{"compound": "amorphous indium gallium zinc oxide with an atomic ratio of In:Ga:Zn = 2:1:1", "system": "O atom (bonded to 1 In, 1 Ga and 2 Zn; 3.59 Å from the defect) at an O vacancy (charge 0; the missing O was bonded to 1 In and 2 Ga; nearest metals Ga at 1.1 Å, Ga at 1.7 Å, In at 2.6 Å, In at 3.0 Å and Zn at 3.3 Å)", "method": "HSE06 on r2SCAN geometries", "remark": "such values missed their lab check; a learned potential made the glass", "quadrupole coupling C_Q of ¹⁷O [MHz]": 3.93}
{"compound": "In-Zn-O in the amorphous phase (In:Zn at. ratio 1:2)", "system": "O atom (bonded to 1 In and 3 Zn; 2.99 Å from the defect) at an O vacancy holding two H (charge +2; as one H on metal and a hydroxyl; the missing O was bonded to 2 In and 2 Zn; nearest metals Zn at 1.9 Å, In at 2.4 Å, Zn at 2.7 Å, In at 2.7 Å and Zn at 3.1 Å)", "method": "HSE06 on r2SCAN geometries", "remark": "such values missed their lab check; a learned potential made the glass", "quadrupole coupling C_Q of ¹⁷O [MHz]": -3.97}
{"compound": "glassy InGaZnO4", "system": "O atom (bonded to 3 In and 1 Ga; 3.69 Å from the defect) at an O vacancy holding one H (charge -1; as H on metal; the missing O was bonded to 1 In and 2 Ga; nearest metals Ga at 1.7 Å, Ga at 1.8 Å, In at 2.4 Å, Zn at 2.8 Å and Zn at 3.2 Å)", "method": "HSE06 on r2SCAN geometries", "remark": "such values missed their lab check; a learned potential made the glass; metals trap two of the electrons, and in HSE06 such forms are almost never as stable as charge +1", "quadrupole coupling C_Q of ¹⁷O [MHz]": 3.89}
{"compound": "amorphous In-Ga-Zn oxide (In:Ga:Zn = 1:4:1)", "system": "O atom (bonded to 1 In and 2 Ga; 2.90 Å from the defect) at interstitial H (charge +1; as a hydroxyl; nearest metals Zn at 2.4 Å, Ga at 2.6 Å, In at 2.7 Å, Ga at 2.9 Å and Ga at 3.3 Å)", "method": "LAK on r2SCAN geometries", "remark": "such values missed their lab check; a learned potential made the glass", "quadrupole coupling C_Q of ¹⁷O [MHz]": 5.04}
{"compound": "amorphous indium gallium zinc oxide with an atomic ratio of In:Ga:Zn = 3:1:1", "system": "O atom (bonded to 2 In and 2 Zn; 2.90 Å from the defect) at an O vacancy (charge 0; the missing O was bonded to 2 In and 2 Zn; nearest metals Zn at 1.5 Å, In at 1.9 Å, In at 2.3 Å, Zn at 2.3 Å and Zn at 3.5 Å)", "method": "LAK on r2SCAN geometries", "remark": "such values missed their lab check; a learned potential made the glass; it may ionize in a larger cell", "quadrupole coupling C_Q of ¹⁷O [MHz]": 1.36}
{"compound": "Ga-Zn-O in the amorphous phase (Ga:Zn at. ratio 2:1)", "system": "O atom (bonded to 2 Ga and 1 Zn; 2.92 Å from the defect) at an O vacancy (charge 0; the missing O was bonded to 3 Ga; nearest metals Ga at 1.4 Å, Ga at 1.5 Å, Ga at 2.8 Å, Ga at 3.4 Å and Ga at 3.6 Å)", "method": "LAK on r2SCAN geometries", "remark": "such values missed their lab check; a learned potential made the glass; includes a lasting rearrangement of the glass", "quadrupole coupling C_Q of ¹⁷O [MHz]": 5.37}
{"compound": "In-Zn-O in the amorphous phase (In:Zn at. ratio 5:1)", "system": "O atom (bonded to 3 In and 1 Zn; 3.74 Å from the defect) at interstitial H (charge -1; as H on metal; nearest metals In at 1.8 Å, Zn at 1.9 Å, In at 2.8 Å, Zn at 2.9 Å and In at 2.9 Å)", "method": "r2SCAN", "remark": "such values missed their lab check; a learned potential made the glass; usually not the lowest form at this charge", "quadrupole coupling C_Q of ¹⁷O [MHz]": -1.79, "field-gradient asymmetry η": 0.27}
{"compound": "Ga-Zn-O in the amorphous phase (Ga:Zn at. ratio 1:5)", "system": "O atom (bonded to 2 Ga and 1 Zn at 1.83 to 2.02 Å), quenched structure 4, no defects", "method": "r2SCAN", "remark": "such values missed their lab check; a learned potential made the glass; the sign means little, as η is near 1", "quadrupole coupling C_Q of ¹⁷O [MHz]": -4.66, "field-gradient asymmetry η": 0.95}